Calculated properties

compound  symmetry  case  method  remark  result
gaseous TaCl4(NEt2)  -  name: tetrachloro(diethylamido)tantalum  r2SCAN-D4//ωB97X-D3(BJ)  not checked against measurements; the ion is at best metastable  IE_ad 8.10 eV
boron nitride  F-43m  Ta interstitial defect (Ta$_\text{i}$)  r²SCAN  may be far off, from a poor partition  net atomic charge of Ta from Bader analysis, defect charge state +3 2.29 e; net atomic charge of Ta from Bader analysis, defect charge state +2 2.20 e; net atomic charge of Ta from Bader analysis, defect charge state +1 2.07 e; net atomic charge of Ta from Bader analysis, defect charge state -1 1.22 e
methylated amorphous SiO$_{2}$ with 2.8 Si-CH$_{3}$/nm² and 1.4 OH/nm² (model of SiOCH)  -  reaction O-H* + Mo(MeCp)(CO)2(NO) → O-Mo(CO)2(NO)* + MeCpH (Mo(MeCp)(CO)2(NO) = dicarbonyl(methylcyclopentadienyl)(nitrosyl)molybdenum), 1.45 nm² cell  r2SCAN+rVV10  this method missed its lab check on barriers; one patch of a glass that a learned potential made; the slab may have a lower form  surface reaction barrier starting from the adsorbed state 1.32 eV; saddle-point energy relative to the isolated reactants 0.49 eV
ZnInGaO4  R3m  Ce on In's site, with the pure elements as reservoirs  r2SCAN with HSE06 band edges  not checked against measurements  formation energy for E$_{F}$ in the middle of the band gap -5.25 eV; favoured charge state with the Fermi energy at the middle of the band gap 1 e
bixbyite In2O3  Ia-3  Bi on In's site, on the 24d site with 6 O neighbours at a mean 2.19 Å  r²SCAN  -  number of unpaired electrons (q = +2) 0.0; number of unpaired electrons (q = +1) 1; number of unpaired electrons (q = 0) 0.0; μ_Bi in the PAW sphere at defect charge state q = +1 0.12 μ_B
La-doped rutile TiO$_{2}$ with 2 La replacing Ti and 1 O vacancy per 8 formula units  -  lowest arrangement found, (110) film at -2% biaxial strain, space group P1, the ideal rutile cell's axes a ≤ b  LDA  the same calculation in PBEsol on the r2SCAN+rVV10 structure missed its lab check; the rutile cell is probably only metastable; the rutile cell is partly reconstructed; for one orientation of the dopants  electronic contribution to the permittivity along a 5.05; clamped-ion permittivity along the b axis 5.11; high-frequency dielectric constant along c 5.50
Cu2O(100) with 5.6 bridging OH per nm² (a model of copper's native oxide)  -  reaction [C6H6N]* + HfCl4 → Cl* + [C6H6N]HfCl3 at a full inhibitor layer of aniline (bound by aniline + OH* → C6H6N* + H2O; 4.2 per nm²), less one molecule per cell,, 1.43 nm² cell  optB88-vdW//r2SCAN+rVV10  not checked against measurements; a surface atom is drawn up, over an unknown barrier  reaction energy between isolated reactants and isolated products 0.52 eV
bare Cu(111)  -  tricarbonyl(2,3-dimethylbutadiene)ruthenium adsorbed on a full inhibitor layer of butylphosphonic acid (bound by BuPO3H2 → PC4H10O3* + ½ H2; 5.4 per nm²), 1.48 nm² cell  optB88-vdW//r2SCAN+rVV10  not checked against measurements  adsorption energy for molecular (undissociated) adsorption, negative if favourable -0.60 eV
wurtzite GaN  P63mc  Pt on Ga's site, in its lowest form at each charge  HSE06  not checked against measurements  relaxation volume of the defect with charge +1, electron chemical potential at the VBM 5.4 Å³; relaxation volume in charge state +1 with the Fermi level at the conduction band minimum 11.5 Å³; gradient of formation energy against tensile biaxial strain, (001) plane, charge +1, p-type limit (E$_{F}$ at VBM) -189 meV/%; strain derivative of the defect formation energy for uniaxial stress along [100] (tensile strain positive), charge state +1, E$_{F}$ at the VBM, minimum over defect orientations -78 meV/%; upper limit over orientations of the formation energy vs. tensile strain slope, uniaxial stress along [100], charge +1, Fermi energy at the valence band edge -57 meV/%
B2 ScZn  Pm-3m  r2SCAN structure  PBEsol + Boltzmann transport with a constant relaxation time  the same calculation in r2SCAN missed its lab check on Hall coefficients for a constant mean free path; the mean Hall coefficient's sign depends on the scattering that is assumed  295 K ordinary Hall coeff. (low field, − for electrons, + for holes) 1.44 ×10⁻¹⁰ m³/C
polar orthorhombic (Pca21) Hf0.5Zr0.5O2 with Gd on 6.25% of the cation sites and compensating vacancies on 1.56% of the O sites  -  (001) film at -1% biaxial strain, one quasi-random Hf15Zr15Gd2O63 cell, lowest unconstrained path found for polarization reversal in 32 formula units  LDA  not checked against measurements  barrier height for polarization switching 32.7 meV per formula unit
gas-phase dissociative electron attachment e⁻ + PhCF3 → C7H4F3⁻ (SMILES FC(F)(F)c1[c]cccc1) + H  -  parent molecule: trifluoromethylbenzene  B2GP-PLYP-D3(BJ)//ωB97X-D3(BJ)  not checked against measurements  minimum energy thermochemically required for the reaction at 0 K 3.11 eV
a-In–Ga–Zn–O with cation ratio In:Ga:Zn = 4:1:1  -  O atom (bonded to 2 In and 1 Ga; 2.92 Å from the defect) at an O vacancy holding one H (charge -1; as H on metal; the missing O was bonded to 3 In and 1 Ga; nearest metals In at 1.6 Å, In at 1.7 Å, In at 2.5 Å, In at 3.3 Å and In at 3.4 Å)  LAK on r2SCAN geometries  such values missed their lab check; a learned potential made the glass; it may ionize in a larger cell; metals trap two of the electrons, and in HSE06 such forms are almost never as stable as charge +1  oxygen-17 quadrupolar coupling C_Q 4.21 MHz
tetragonal (P42/nmc) ZrO$_{2}$ co-doped with 6.25 at.% La and 6.25 at.% Nb (cation basis)  -  clamped to the polar phase's (001) plane at -2% biaxial strain, in its own lowest orientation, one quasi-random Zr28La2Nb2O64 cell  PBEsol  not checked against measurements  mean high-frequency relative permittivity 5.62
gas-phase reaction InF3(NHMe2) → InF3 + HNMe2  -  -  ωB97M(2)//PBE0-D3(BJ)  this method missed its lab check  BDE at 298 K 162.1 kJ mol⁻¹
bare Ru(0001)  -  reaction Hf(OtBu)4 → C16H35HfO4* + H* (by C-H scission; Hf(OtBu)4 = tetrakis(tert-butoxo)hafnium) at a full inhibitor layer of trimethoxy(propyl)silane (bound by Si(nPr)(OMe)3 → SiC6H15O3* + ½ H2; 1.9 per nm²), less one molecule per cell,, 1.57 nm² cell, gas at 10 Pa  transition-state theory on r2SCAN+rVV10  not checked against measurements; assumes that the H is carried off; with estimated vibrations  common logarithm of the net per-site reaction rate in s⁻¹ at 150 °C, competition from other reactions ignored 3.2; common logarithm of the net per-site reaction rate in s⁻¹ at 250 °C, competition from other reactions ignored 1.5; common logarithm of the net per-site reaction rate in s⁻¹ at 350 °C, competition from other reactions ignored 0.4
Al at the Rh(111)‖3C-SiC(111) coincidence interface, SiC being Si-terminated  -  one solute atom per 0.75 nm², matched at 4:3 surface cells, rotated by 30°, SiC strained by 0.7% and 0.7%  r²SCAN  this method missed its lab check; an idealized interface, with no sites tried inside the SiC; the conductor would break within itself first; includes a transfer of charge that parted faces wouldn't have  Rice-Wang change in work of separation per solute atom, solute on the SiC fracture surface (negative if embrittling) 0.83 eV; change in Griffith work of interfacial separation due to the solute, per unit area, solute on the SiC free surface after cleavage 0.18 J/m^2
clean monoclinic ZrO$_{2}$(-111) surface  -  ligand transfer O* + Hacnac → O-H* + acnac* (acnac = 4-iminopent-2-en-2-olate), which hands acnac to a top Zr atom (originally bonded to 6 O), 1.33 nm² cell  r2SCAN+rVV10  -  interatomic O-Zr distance in the activated complex (bond made by the reaction) 2.20 Å; interatomic H-O distance in the activated complex (bond made by the reaction) 1.27 Å; interatomic H-N distance in the activated complex (bond cleaved by the reaction) 1.25 Å; lower bound on the barrier's imaginary frequency along the reaction coordinate at the transition state 921 cm⁻¹
Mo(110) surface under thermal ALD of Mo with MoOCl$_{4}$, O$_{2}$ and H$_{2}$ supplied in turn  -  doses: 10 Pa for 2 s then 100 Pa for 10 s then 100 Pa for 10 s, with 5 s purges  a mean-field microkinetic model on RPBE//rev-vdW-DF2 (worse than guessing on published processes)  this model missed its lab check; saturation is unsure, as dense layers rebuild the surface; no growth of Mo; that may be false, as this functional puts deposition too far uphill  net growth per cycle of molybdenum at a deposition temperature of 400 °C 0.00 atoms/nm²
(100) surface of tetragonal (P42/nmc) HfO2  -  indexed on the primitive cell, with water at a chemical potential of -1.5 eV from a free molecule's energy at 0 K, lowest termination found  r2SCAN+rVV10  this method missed its lab check  surface energy 1.59 J/m²
gaseous Si(OMe)3(OAc)  -  name: (acetato)trimethoxysilane  PBE0-D3(BJ)//ωB97X-D3(BJ)  not checked against measurements; the ion is at best metastable  adiabatic electron affinity -0.35 eV; VDE of the anion 1.91 eV
titanium aluminide  P4/mmm  freestanding 0.92 nm thick membrane with (111) surface orientation, made, indices of the four-atom cell, 4 atomic layers  RPBE on rescaled r2SCAN geometries  functionals differ widely on its moments  N(E$_{F}$) 0.923 states/(eV atom)
non-crystalline Ga$_{2}$O$_{3}$  -  O atom (bonded to 3 Ga; 3.83 Å from the defect) at interstitial H (charge -1; as a hydroxyl; nearest metals Ga at 2.5 Å, Ga at 2.6 Å, Ga at 2.6 Å, Ga at 2.7 Å and Ga at 3.0 Å)  r²SCAN  not checked against measurements; a learned potential made the glass; metals trap two of the electrons, and in HSE06 such forms are almost never as stable as charge +1; without the cell's charged background, about 0.2 eV higher per unit of positive charge; with the core hole its sign may differ  O 1s binding energy shift without final-state effects, relative to the O average in the defect-free film 0.22 eV; initial-state ΔBE(O 1s) vs. the same atom without the defect -0.01 eV
amorphous oxide of Ga and Zn in the atomic ratio 5:1  -  O atom (bonded to 3 Ga; 2.83 Å from the defect) at an O vacancy holding one H (charge +1; as H on metal; the missing O was bonded to 3 Ga; nearest metals Ga at 1.7 Å, Ga at 1.8 Å, Ga at 2.2 Å, Ga at 3.5 Å and Ga at 3.5 Å)  HSE06 on r2SCAN geometries  such values missed their lab check; a learned potential made the glass  oxygen-17 quadrupolar coupling C_Q 6.47 MHz